DFT results

We ran AM05+U on CdS3Zn2 [I-4m2, No. 119] (+0.75% biaxial strain in the (001) plane) and found that its conduction-band effective mass is 0.17 m_e.
We ran DFT-PBEsol on Cs3NaSe [Pm-3m, No. 221] and found that its conduction-band effective mass is 0.27 m_e.
We ran DFT-PBEsol on LaMoN3 [Pmc2_1, No. 26] (remark: doubtful: it relaxed to a cell whose proportions differ from the given one's by over 8%) and found that its conduction-band effective mass is 0.40 m_e.
We ran revTPSS on Na2GeBr3Cl [Amm2] (remark: doubtful) and found that its conduction-band effective mass is 0.71 m_e.
We ran DFT-PBEsol on Pb5SnSe3Te3 [P3m1] (remark: doubtful: the gap is so narrow that the bands may be inverted) and found that its conduction-band effective mass is 0.10 m_e.
We ran optB88-vdW on Sr6SbAs2Br3 [C2/m] and found that its conduction-band effective mass is 0.23 m_e.
When CsRbAuBr [F-43m] is calculated with DFT-r2SCAN, the conduction-band effective mass is 0.45 m_e.
When NBrCl [P-1] is calculated with MS-PBEl (remark: doubtful), the conduction-band effective mass is 2.10 m_e.